First-principles data

Within r²SCAN, MnPd7Te2 (I4/mmm, no. 139) is found to have a sizes of spin moments (with spin-orbit coupling, Mn) of 4.29 μB and a net spin moment (with spin-orbit coupling) of 4.83 μB per formula unit.
Within r2SCAN+U+rVV10, KPbMnCl5 (C2/c, no. 15) is found to have a sizes of spin moments (with spin-orbit coupling, Mn) of 4.33 μB.
Within r²SCAN, Li3Ca2YbPb3 (P-6m2, no. 187) is found to have a sizes of spin moments (with spin-orbit coupling, Yb) of 0.20 μB.
KNa2NpO4 (Fmmm, no. 69) was studied in r²SCAN, where its sizes of spin moments (with spin-orbit coupling, Np) equals 1.57 μB.
NaInPaBr6 (P-31c) was studied in r2SCAN+rVV10, where its sizes of spin moments (with spin-orbit coupling, Pa) equals 0.90 μB and its net spin moment (with spin-orbit coupling) equals 0.94 μB per formula unit.
Within r²SCAN, Ti2VAu (P4/mmm) is found to have a sizes of spin moments (with spin-orbit coupling, Ti) of 0.24 μB and a sizes of spin moments (with spin-orbit coupling, V) of 1.50 μB.
CrPt4CuGa2 (P4/mmm, no. 123) was studied in r²SCAN, where its sizes of spin moments (with spin-orbit coupling, Cr) equals 3.34 μB.
NbCoIr2 (Amm2, no. 38) was studied in r²SCAN, where its sizes of spin moments (with spin-orbit coupling, Co) equals 1.51 μB.
PbCu2(SeO3)2Br2 (Cmcm, no. 63) was studied in r2SCAN+U, where its sizes of spin moments (with spin-orbit coupling, Cu) equals 0.71 μB.
Cs2WCl4F2 (C2/m, no. 12) was studied in r2SCAN+U+rVV10, where its sizes of spin moments (with spin-orbit coupling, W) equals 0.85 μB.
VNiRhPt (I-4m2, no. 119) was studied in r²SCAN, where its sizes of spin moments (with spin-orbit coupling, V) equals 0.47 μB and its sizes of spin moments (with spin-orbit coupling, Ni) equals 0.43 μB.
Within r2SCAN+rVV10, Na4CeAc3S8 (R-3m, no. 166) is found to have a sizes of spin moments (with spin-orbit coupling, Ce) of 0.99 μB and a net spin moment (with spin-orbit coupling) of 0.99 μB per formula unit.
Within r²SCAN, Ta4Fe3Ru (P4/mmm, no. 123) is found to have a sizes of spin moments (with spin-orbit coupling, Ta) of 0.21 μB and a net spin moment (with spin-orbit coupling) of 3.81 μB per formula unit.
UNSe (P4/nmm) was studied in r²SCAN, where its sizes of spin moments (with spin-orbit coupling, U) equals 0.89 μB, its sizes of spin moments (with spin-orbit coupling, Se) equals 0.14 μB and its net spin moment (with spin-orbit coupling) equals 0.85 μB per formula unit.
KZnPuSe3 (Cmcm) was studied in r2SCAN+rVV10, where its sizes of spin moments (with spin-orbit coupling, Pu) equals 4.66 μB and its net spin moment (with spin-orbit coupling) equals 4.86 μB per formula unit.
Within r²SCAN, Ni5Pd2Pt5 (C2/m, no. 12) is found to have a sizes of spin moments (with spin-orbit coupling, Ni) of 0.98 μB, a sizes of spin moments (with spin-orbit coupling, Pd) of 0.25 μB, a sizes of spin moments (with spin-orbit coupling, Pt) of 0.37 μB and a net spin moment (with spin-orbit coupling) of 6.80 μB per formula unit.
Zr5CoPb3 (P63/mcm, no. 193) was studied in r²SCAN, where its sizes of spin moments (with spin-orbit coupling, Co) equals 1.34 μB and its net spin moment (with spin-orbit coupling) equals 0.46 μB per formula unit.
Within r2SCAN+U, LiAc3Cr2O9 (C2, no. 5) is found to have a sizes of spin moments (with spin-orbit coupling, Cr) of 1.59 μB.
Within r²SCAN, FeU2Se5 (C2/c, no. 15) is found to have a sizes of spin moments (with spin-orbit coupling, Fe) of 3.42 μB and a sizes of spin moments (with spin-orbit coupling, U) of 1.94 μB.
Cs3WH7 (Fmm2, no. 42) was studied in r²SCAN, where its sizes of spin moments (with spin-orbit coupling, W) equals 0.57 μB.
Within r²SCAN, Li3Sc2PuS6 (C2/m, no. 12) is found to have a sizes of spin moments (with spin-orbit coupling, Pu) of 4.48 μB.
Within r2SCAN+rVV10, CsYbS2 (P63/mmc, no. 194) is found to have a sizes of spin moments (with spin-orbit coupling, Yb) of 0.69 μB.
Within r²SCAN, Fe4RhIr3 (Pmmm, no. 47) is found to have a sizes of spin moments (with spin-orbit coupling, Fe) of 3.36 μB.
Within r²SCAN, NaIrAsO6 (P-31c, no. 163) is found to have a sizes of spin moments (with spin-orbit coupling, Ir) of 0.93 μB and a sizes of spin moments (with spin-orbit coupling, O) of 0.16 μB.
Within r2SCAN+rVV10, CsPdNpSe3 (Cmcm, no. 63) is found to have a sizes of spin moments (with spin-orbit coupling, Pd) of 0.26 μB, a sizes of spin moments (with spin-orbit coupling, Np) of 2.91 μB and a net spin moment (with spin-orbit coupling) of 2.35 μB per formula unit.
double perovskite strontium iron tungstate was studied in r2SCAN+U, where its sizes of spin moments (with spin-orbit coupling, Fe) equals 3.45 μB.
CsCoSbCl6 (P312) was studied in r2SCAN+U+rVV10, where its sizes of spin moments (with spin-orbit coupling, Co) equals 2.68 μB and its net spin moment (with spin-orbit coupling) equals 3.00 μB per formula unit.
Within r2SCAN+U, Sr3Fe2PtO9 (P-3m1, no. 164) is found to have a sizes of spin moments (with spin-orbit coupling, Fe) of 3.70 μB, a sizes of spin moments (with spin-orbit coupling, Pt) of 0.35 μB, a sizes of spin moments (with spin-orbit coupling, O) of 0.11 μB and a net spin moment (with spin-orbit coupling) of 9.60 μB per formula unit.
Within r2SCAN+rVV10, Rb4Ce3BiS8 (R-3m, no. 166) is found to have a sizes of spin moments (with spin-orbit coupling, Ce) of 0.98 μB and a net spin moment (with spin-orbit coupling) of 0.99 μB per formula unit.
CdPuCl6 (C2/m, no. 12) was studied in r2SCAN+rVV10, where its sizes of spin moments (with spin-orbit coupling, Pu) equals 3.67 μB and its net spin moment (with spin-orbit coupling) equals 3.85 μB per formula unit.
Within r²SCAN, PaPuMoO6 (P-31c, no. 163) is found to have a sizes of spin moments (with spin-orbit coupling, Pu) of 3.81 μB, a sizes of spin moments (with spin-orbit coupling, Mo) of 1.35 μB and a net spin moment (with spin-orbit coupling) of 6.83 μB per formula unit.
K3UGe2O8 (P-3m1, no. 164) was studied in r2SCAN+U, where its sizes of spin moments (with spin-orbit coupling, U) equals 0.83 μB.